Computed values

Compound	Case	Functional	Remark	Log10 of the rate constant of crossing the barrier in s⁻¹ (from the adsorbed state, 300 °C)	Log10 of the rate constant of crossing the barrier in s⁻¹ (from the adsorbed state, 400 °C)
amorphous SiO2 with a surface OH density of 4.1 nm⁻²	reaction (O)2SiHCl* + H2O → (O)2SiH(OH)* + HCl (co-reactant's ligand exchange; following O-H* + SiHCl3 → O-SiHCl2* + HCl and then O-H* + O-SiHCl2* → (O)2SiHCl* + HCl; the grafted Si is bonded to two O of the surface), A_cell = 1.45 nm²	transition-state theory on rev-vdW-DF2//r2SCAN+rVV10	r2SCAN+rVV10 missed its lab check on barriers; one patch of a glass that a learned potential made; the saddle may be that of another motion	3.3	4.3